## NH2 adsorbed on the Ir(111) surface precovered with 7.8 × 10^14 CO/cm², lateral cell area: 1.03 nm²
rev-vdW-DF2 results
remark: the layer rearranges into a higher form than its reference, and a lower one may exist
shortest bond from adsorbate N to surface Ir: 2.11 Å
N-H bond length within the adsorbate: 1.03 Å